| Compound | Case | Theory | Remark | ¹⁷O quadrupolar coupling constant C_Q [MHz] |
|---|---|---|---|---|
| amorphous InGaZnO4 generated with a cooling rate of 270 K/ps | O atom (bonded to 2 In, 1 Ga and 1 Zn; 3.31 Å from the defect) at an O vacancy (charge 0; the missing O was bonded to 1 In and 2 Ga; nearest metals Ga at 1.7 Å, In at 2.0 Å, Ga at 2.1 Å, Ga at 3.0 Å and Zn at 3.3 Å) | LAK on r2SCAN geometries | such values missed their lab check; a learned potential made the glass | -2.39 |